{"compound": "MgAuCu2", "space_group": "I4/mmm, #139", "method": "HSE06", "bulk modulus [GPa]": 104}
{"compound": "BaAu2O2", "space_group": "I4_1/amd, #141", "method": "WC", "computed width of the largest electronic gap close to EF [eV]": 1.469, "computed HOMO-LUMO gap [eV]": 1.469}
{"compound": "Hf2CuGa2", "space_group": "P4/mbm, #127", "method": "r2SCAN", "remark": "doubtful", "DOS near EF (about ±0.2 eV) [states/eV per atom]": 0.354}
{"compound": "Zr2TiPdNi3As4", "space_group": "P1, #1", "system": "neutral H_i, 33-atom cell", "method": "r2SCAN", "largest atomic shift in the host crystal [angstrom]": 0.205}
{"compound": "CaTlSbCl6", "space_group": "P312, #149", "method": "HSE06", "formation enthalpy [eV atom⁻¹]": -1.49}
{"compound": "Ru2AlSi", "space_group": "P4/mmm, #123", "system": "Ir_Ru, 1 in 16", "method": "r2SCAN", "lattice parameter a [angstrom]": 2.935, "unit-cell edge length c [angstrom]": 5.909, "mean distance between the dopant and its 14 nearest neighbours [angstrom]": 2.725, "ΔV_atom/V_atom [%]": 0.100}
{"compound": "Sr2Zr2Sb2OF2", "space_group": "I4/mmm, #139", "method": "SOGGA", "remark": "doubtful: it includes the strain energy of another functional's geometry", "formation enthalpy [eV atom⁻¹]": -2.30}
{"compound": "Mg2Zn3Al2", "system": "thin film exposing the (010) face, about 10 Å thick (on the ordered crystal's own axes), with Ag for the outermost Mg", "method": "HISS", "computed energy gap [eV]": 0.00}